Calculated properties

Compound & Space group & Case & lab value & Theory & Remark & Result \\
\hline
Ti$_3$Ca$_2$O$_8$ & C2/m, no. 12 & - & - & PBE0 & - & static dielectric constant 43.9 \\
BiCaO$_2$Cl & Pnma, no. 62 & - & - & HSE06+D3 & - & volume 19.4 Å³ per atom \\
Zn$_2$Pt$_4$Ca$_2$Sr$_3$P$_6$ & P-3m1, no. 164 & - & - & r²SCAN & - & density 6.77 g/cm³; energy above competing phases 19 meV/atom; states at Fermi level 0.28 per eV per atom \\
PbCsAs & P6$_3$mc, no. 186 & - & - & derived from strained cells' stresses (r2SCAN+rVV10) & - & speed of longitudinal sound 2.6 km/s \\
Ti$_2$NiO$_5$ & Cmcm, no. 63 & - & - & HSE06, on the structure from r2SCAN+U & - & electronic permittivity 4.81 \\
Hg5SeS4 & P3m1 & - & - & r2SCAN+rVV10 & - & formation energy -0.20 eV per atom \\
FeW$_2$B$_2$ & Immm, no. 71 & - & - & r²SCAN & the magnetic order is undecided & net magnetic moment 0.00 μB per atom \\
CdHg$_2$Cs$_2$Te$_3$S & C2/m, no. 12 & - & - & r²SCAN & - & formation energy -0.75 eV per atom \\
cesium zirconate & Cmcm, no. 63 & - & - & HSE06 & - & computed least direct gap 5.42 eV \\
TaWReBe & F-43m & - & - & r²SCAN & - & shear modulus 25 GPa; Young's modulus 72 GPa \\
Ir$_4$BaGe$_4$ & I4/m, no. 87 & - & - & r²SCAN & - & net magnetic moment 0.00 μB per atom \\
CaKSiS$_3$ & C2/m, no. 12 & - & - & HSE06 & - & volume 26.2 Å³ per atom \\
OsSiTe(100) & P2$_1$/c, no. 14 & - & - & r2SCAN+rVV10 & - & surface energy 1.42 J/m² \\
vanadium dioxide(102) & Pbcn, no. 60 & - & - & r²SCAN & - & surface energy 0.97 J/m² \\
AlIn$_2$AsP$_3$H$_3$ & Cmc2$_1$, no. 36 & - & - & HSEsol & - & static dielectric constant 9.0 \\
La$_4$Se$_3$S & Pm-3m, no. 221 & - & - & r2SCAN+rVV10, from the optical spectrum & - & plasma energy of the free electrons 5.52 eV \\
Re$_2$W$_2$Ca$_4$Sr$_7$O$_{24}$ & I4$_1$/a, no. 88 & - & - & r²SCAN & - & net magnetic moment 0.00 μB per atom \\
MoKO$_2$ & R-3m, no. 166 & temperature: 300 & - & r2SCAN+U & - & share of the heat-carrying phonons' scattering that is by four-phonon collisions at 300 K by the Boltzmann equation in r2SCAN+U 30.6 %; free path beyond which half of the heat is carried at 300 K by the Boltzmann equation in r2SCAN+U 18.9 nm \\
Be$_2$GeO$_4$ & Pnnm, no. 58 & - & Be2GeO4 (R-3): density = 3.868 g/cm³ & r²SCAN & - & density 4.61 g/cm³; energy above competing phases 107 meV/atom; cohesive energy 5.65 eV/atom \\
CaBaSi(100) & Pnma, no. 62 & - & - & r²SCAN & - & surface energy 0.58 J/m² \\
PaTlO$_3$ & Pm-3m, no. 221 & - & - & r2SCANh & - & formation energy -2.98 eV per atom \\
ZnHgI$_4$ & I-4, no. 82 & - & - & LDA & - & computed band gap 1.62 eV \\
Hg3SnTe2F6 & P-3m1 & - & - & r2SCAN, calibrated & - & isomer shift of ¹¹⁹Sn -0.26 mm/s \\
Mn$_5$Li$_3$Te$_8$ & P-4m2, no. 115 & double counting: fixed, bands: r2scan, kelvin: 600, wavelength: 5000 & - & r2SCAN+DMFT at 600 K with no U on the anions and a fixed double counting & - & paramagnet's gap in DMFT's optics 0.0 eV; reflectance at 5000 nm by DMFT 72 %; absorption coefficient at 5000 nm by DMFT 15.0 per μm; weight of the conductivity under 0.5 eV by DMFT, as a share of the bands' 76 %; solar absorptance of a flat surface by DMFT 70 %; daylight transmittance of a metal's 10 nm film by DMFT 57 % \\
CrTeSe & P3m1, no. 156 & - & - & r2SCAN+rVV10 & - & formation energy -0.52 eV per atom \\
Si$_{13}$C$_{14}$P & R3, no. 146 & - & - & r²SCAN & - & contrast of the reflectance between polarisations at 633 nm 0 points; mean ε2 of the transitions between bands from 800 to 2500 nm 0.3; mean absorption of a small sphere in water from 700 to 1350 nm 18.4 μm² per μm³; mean absorption of a small sphere in water from 400 to 700 nm 2.0 μm² per μm³ \\
ZnCuSi & P6$_3$/mmc, no. 194 & - & - & r2SCAN, from the Fermi surface & - & mean plasma frequency 8.71 eV \\
C14 Be$_2$W & - & - & - & r²SCAN & - & resistivity at 300 K 33.9 μΩ cm \\
GaBeNS & R3m, no. 160 & - & - & HSEsol & - & computed least direct gap 1.04 eV; density 4.19 g/cm³; energy above competing phases 73 meV/atom \\
Tl2ReTcS4 & P1 & - & - & r2SCAN+rVV10 & - & formation energy -0.60 eV per atom \\
WMnSr$_2$O$_6$(112) & P2$_1$/c, no. 14 & - & - & r²SCAN & - & surface energy 1.06 J/m² \\
SrGe8O2 & P-3m1 & (10-10) surface & - & r²SCAN & - & surface energy 1.03 J/m² \\